DFT results

* monoclinic Ca$_{2}$NiTeO$_{6}$ (space group P2$_{1}$/c, No. 14): r2SCAN+U phonon mean free path at 50% cumulative lattice thermal conductivity at 300 K (BTE, r2SCAN+U) 31.2 nm, four-phonon contribution to the total scattering rate of heat-carrying phonons at 300 K (BTE, r2SCAN+U) 8.8 %
* FeTi2O5 (space group Cmcm): r2SCAN+U phonon mean free path at 50% cumulative lattice thermal conductivity at 300 K (BTE, r2SCAN+U) 54.2 nm, four-phonon contribution to the total scattering rate of heat-carrying phonons at 300 K (BTE, r2SCAN+U) 8.3 %, r2SCAN+U isotope effect P = κ$_{pure}$/κ$_{nat}$ − 1 on the lattice thermal conductivity at 300 K 0.24 %
* cubic NiO: r2SCAN+U phonon mean free path at 50% cumulative lattice thermal conductivity at 300 K (BTE, r2SCAN+U) 161.2 nm, four-phonon contribution to the total scattering rate of heat-carrying phonons at 300 K (BTE, r2SCAN+U) 9.3 %, r2SCAN+U isotope effect P = κ$_{pure}$/κ$_{nat}$ − 1 on the lattice thermal conductivity at 300 K 4.0 %
* Fe2TiO5 (space group Cmcm): r2SCAN+U phonon mean free path at 50% cumulative lattice thermal conductivity at 300 K (BTE, r2SCAN+U) 87.9 nm, four-phonon contribution to the total scattering rate of heat-carrying phonons at 300 K (BTE, r2SCAN+U) 8.1 %
* rhombohedral Zn$_{3}$Cr$_{3}$O$_{8}$ (space group R-3m, No. 166): r2SCAN+U phonon mean free path at 50% cumulative lattice thermal conductivity at 300 K (BTE, r2SCAN+U) 115.0 nm, four-phonon contribution to the total scattering rate of heat-carrying phonons at 300 K (BTE, r2SCAN+U) 5.0 %, normalised phonon thermal conductivity κ$_{ph}$/κ$_{ph}$,bulk at grain size d = 50 nm and T = 300 K (r2SCAN+U) 39.7 %
* orthorhombic YCrO$_{3}$ (space group Pnma, No. 62): r2SCAN+U phonon mean free path at 50% cumulative lattice thermal conductivity at 300 K (BTE, r2SCAN+U) 62.5 nm, four-phonon contribution to the total scattering rate of heat-carrying phonons at 300 K (BTE, r2SCAN+U) 5.9 %
* monoclinic CoPO$_{4}$ (space group Cc, No. 9): r2SCAN+U phonon mean free path at 50% cumulative lattice thermal conductivity at 300 K (BTE, r2SCAN+U) 2.4 nm, four-phonon contribution to the total scattering rate of heat-carrying phonons at 300 K (BTE, r2SCAN+U) 60.8 %
* CrTi2O5 (space group P-1): r2SCAN+U phonon mean free path at 50% cumulative lattice thermal conductivity at 300 K (BTE, r2SCAN+U) 60.2 nm, four-phonon contribution to the total scattering rate of heat-carrying phonons at 300 K (BTE, r2SCAN+U) 3.2 %
* stranskiite (CuZn$_{2}$(AsO$_{4}$)$_{2}$): r2SCAN+U phonon mean free path at 50% cumulative lattice thermal conductivity at 300 K (BTE, r2SCAN+U) 35.5 nm, four-phonon contribution to the total scattering rate of heat-carrying phonons at 300 K (BTE, r2SCAN+U) 7.8 %
* rhombohedral NiMn$_{2}$V$_{3}$(AsO$_{4}$)$_{6}$ (space group R3, No. 146): r2SCAN+U phonon mean free path at 50% cumulative lattice thermal conductivity at 300 K (BTE, r2SCAN+U) 27.9 nm, four-phonon contribution to the total scattering rate of heat-carrying phonons at 300 K (BTE, r2SCAN+U) 21.3 %
* monoclinic MgV$_{3}$O$_{8}$ (space group P2$_{1}$/c, No. 14): r2SCAN+U phonon mean free path at 50% cumulative lattice thermal conductivity at 300 K (BTE, r2SCAN+U) 14.2 nm, four-phonon contribution to the total scattering rate of heat-carrying phonons at 300 K (BTE, r2SCAN+U) 20.5 %
* Ca3Mn2O7 (space group Cmc21): r2SCAN+U phonon mean free path at 50% cumulative lattice thermal conductivity at 300 K (BTE, r2SCAN+U) 39.8 nm, four-phonon contribution to the total scattering rate of heat-carrying phonons at 300 K (BTE, r2SCAN+U) 8.9 %
* triclinic Li$_{5}$Ti$_{2}$V$_{3}$O$_{10}$ (space group P-1, No. 2): r2SCAN+U phonon mean free path at 50% cumulative lattice thermal conductivity at 300 K (BTE, r2SCAN+U) 28.4 nm, r2SCAN+U four-phonon scattering fraction for heat-carrying modes at 300 K 8.09 %
* β-NiC$_{2}$O$_{4}$: r2SCAN+U phonon mean free path at 50% cumulative lattice thermal conductivity at 300 K (BTE, r2SCAN+U) 22.1 nm, four-phonon contribution to the total scattering rate of heat-carrying phonons at 300 K (BTE, r2SCAN+U) 11.2 %, r2SCAN+U isotope effect P = κ$_{pure}$/κ$_{nat}$ − 1 on the lattice thermal conductivity at 300 K 0.9 %
* monoclinic Mg$_{3}$VO$_{4}$ (space group P2/c, No. 13): r2SCAN+U phonon mean free path at 50% cumulative lattice thermal conductivity at 300 K (BTE, r2SCAN+U) 43.8 nm, four-phonon contribution to the total scattering rate of heat-carrying phonons at 300 K (BTE, r2SCAN+U) 6.0 %
* olivine-type CaMnGeO$_{4}$: r2SCAN+U phonon mean free path at 50% cumulative lattice thermal conductivity at 300 K (BTE, r2SCAN+U) 44.3 nm, four-phonon contribution to the total scattering rate of heat-carrying phonons at 300 K (BTE, r2SCAN+U) 5.1 %